Simulation summary

HSE06 gives F on O's site next to Y on Al's site in alpha-Al2O3 [R-3c] (charge 0, spin 1/2, about C1 symmetry, nucleus: Al with 5 O at 1.78 to 2.11 Å, 2.73 Å from the atom with the most spin) (remark: this charge is never the stable one; the isotropic part lacks core polarization) a ²⁷Al principal hyperfine constant Aii (smallest in magnitude) of 689 MHz, an intermediate-magnitude principal component of A(²⁷Al) of 690 MHz and a largest-magnitude principal component of A(²⁷Al) of 787 MHz.
transition-state theory on r2SCAN+rVV10 gives the reaction O-H* + AlMe2(OiPr) → O-AlMe(OiPr)* + CH4 (first ligand exchange) on hydroxylated monoclinic ZrO2(-111), with 2.3 terminal OH, 2.3 bridging OH and 2.3 H2O per nm² (1.33 nm² cell) (remark: this method missed its lab check on barriers; other bonds change too) a log10 of the rate constant in s⁻¹ from the adsorbed state at 100 °C of 6.0, a log10 of the rate constant in s⁻¹ from the adsorbed state at 200 °C of 7.4, a log10 of the rate constant in s⁻¹ from the adsorbed state at 300 °C of 8.4 and a log10 of the rate constant in s⁻¹ from the adsorbed state at 400 °C of 9.1.
DD-PBE0 on HSE06 geometries gives a rhenium-on-aluminum substitution in wurtzite aluminum nitride (charge -1, spin 5/2, about C3v symmetry, nucleus: Al with 4 N at 1.89 Å, 5.14 Å from the atom with the most spin) (remark: the isotropic part lacks core polarization) a ²⁷Al Fermi contact coupling A_iso of 2.54 MHz and a ²⁷Al anisotropic hyperfine constant b (A∥ = a + 2b) of 0.28 MHz.
HSE06 on r2SCAN geometries gives an O atom (bonded to 1 Ga and 3 Zn at 1.86 to 2.22 Å) in Ga-Zn-O in the amorphous phase (Ga:Zn at. ratio 1:1) (defect-free, quenched sample 3) (remark: such values missed their lab check; a learned potential made the glass) a ¹⁷O quadrupolar coupling constant C_Q of 3.63 MHz.
HISS predicts that interstitial H near the SiO2/GaN(1-100) interface (4.6 Å into the amorphous SiO2 from interface 1, bonded to 1 O at charge +1, bonded to 1 Si at charge -1) (remark: one site in one model; shallow levels aren't counted; its depth differs with its charge) has a stable charge state q for EF anywhere in the GaN band gap of 1 e.
HSE06 predicts that a zinc-on-lanthanum substitution in hexagonal lanthanum oxide (charge +2, spin 3/2, about C3v symmetry, nucleus: La with 7 O at 2.35 to 2.80 Å, 2.77 Å from the atom with the most spin, mean of 6 alike) (remark: a lower, rearranged state exists; the ground state is unsure) has a site spin magnetisation (Voronoi-cell integration) of -0.005 electrons and a d-orbital spin population in the atom's PAW sphere of -0.003 electrons.
harmonic transition-state theory on rev-vdW-DF2 predicts that the reaction (CH3)2NNH2* → N(CH3)2* + NH2* on Ru(0001) precovered with 5.9 CH3 per nm² (1.02 nm² cell) (remark: this method missed its lab check on clean surfaces' barriers; any barrier to entering the layer is left out; may be too fast, as any rise to the separated fragments isn't counted) has a log10 of the probability of reaction per impinging gas molecule at 300 °C, provided the layer does not block it of -1.7.
optB88-vdW on rev-vdW-DF2 geometries predicts that an ordered monolayer of the phosphonic acid C7H9O3P (R-PO(OH)2 → RPO3H* + ½ H2, R = benzyl) on bare Al(111) (4.84 molecules per nm², 2 per cell) (remark: this kind of calculation missed its lab check; such changes were mostly too negative; noisy by about 0.05 eV; a thicker slab binds a little more weakly) has an overlayer-induced change in work function ΔW of -1.65 eV.
r2SCAN on HSE06 geometries predicts that a defect pair of a zirconium-on-hafnium substitution and a nitrogen-on-oxygen substitution in monoclinic hafnium oxide (charge 0, spin 1/2, on the O site with 3 Hf at a mean 2.08 Å, about C1 symmetry, nucleus: O with 3 Hf at 2.04 to 2.14 Å, 2.8 Å from the atom with the most spin) (remark: this charge is never the stable one; in a test radical the isotropic part was over 25% off the all-electron value) has a ¹⁷O isotropic hyperfine coupling constant of -10.8 MHz and an axial component of the ¹⁷O hyperfine tensor, (A∥ − A_iso)/2 of -6.03 MHz.
DD-PBE0 on HSE06 geometries gives a defect pair of interstitial nitrogen and a scandium-on-gallium substitution in wurtzite gallium nitride (charge +2, spin 1/2, about Cs symmetry, nucleus: Ga with 4 N at 1.91 to 2.01 Å, 4.54 Å from the atom with the most spin, mean of 2 alike) (remark: the sign means little, as η is near 1) a ⁶⁹Ga nuclear quadrupole coupling eQV_zz/h of 19.6 MHz.
DD-r2SCAN predicts that a defect pair of interstitial hydrogen and the zinc vacancy in sphalerite zinc telluride (in its lowest form at each charge) (remark: not checked against measurements) has a lowest eigenvalue of the elastic dipole tensor in charge state 0 (positive for lattice expansion) of -4.5 eV, a median of the three elastic dipole tensor eigenvalues for the defect with charge 0 (positive when the crystal tends to expand) of -0.6 eV and a P1 in the 0 charge state (elastic dipole principal values ordered P1 ≥ P2 ≥ P3, positive for dilatation of the crystal) of 0.1 eV.
RPBE//rev-vdW-DF2 gives the reaction H2* + F* → HF* + H* on Mo(321) precovered with 10.8 F per nm² (1.11 nm² cell) (remark: not checked against measurements) a ΔrE for separately adsorbed species of 0.10 eV.
HSE06 + transition-state theory with r2SCAN prefactors gives H interstitial in amorphous In-W-O (In:W = 5:1) (165-atom sample no. 6) (remark: a learned potential made the glass; the activation energy is too high, to judge by measurements on In-Ga-Zn oxides) a defect diffusivity at 100 °C in charge state +1, as log10(D in cm²/s) of -19.7, a defect diffusivity at 200 °C in charge state +1, as log10(D in cm²/s) of -15.5, a defect diffusivity at 300 °C in charge state +1, as log10(D in cm²/s) of -12.8 and a defect diffusivity at 400 °C in charge state +1, as log10(D in cm²/s) of -10.9.
binary-encounter-Bethe (BEB) theory on Hartree-Fock orbitals with an ωB97M-V threshold gives gaseous Ge(Me-amd)2 (name: bis(N,N'-dimethylacetamidinato)germanium) (remark: this method missed its lab check) a peak total electron-impact ionisation cross-section of 32.1 Å².
rev-vdW-DF2 gives Hf(cyclo[CCHCHCHCH])(NH)Cl adsorbed on Hf/N-terminated HfN(100) a Bader net charge Q_ads of -1.03 e, an adsorption-induced work function shift Δφ for a surface area of 1.03 nm² per adsorbate of 0.37 eV and an ω_max of the adsorbate (harmonic) of 3431 cm^-1.
r2SCAN+rVV10 with HSE06 band edges predicts that interstitial C in galena (PbS) [Fm-3m] (remark: a lower state may be missing; spin-orbit coupling matters here, and is left out; this method missed its lab check) has a (+1/0) thermodynamic transition level above the valence band edge of 0.25 eV, a (+1/0) thermodynamic transition level below the conduction band edge of 0.55 eV, a (0/−1) thermodynamic transition level above the valence band edge of 0.68 eV and a (0/−1) thermodynamic transition level below the conduction band edge of 0.13 eV.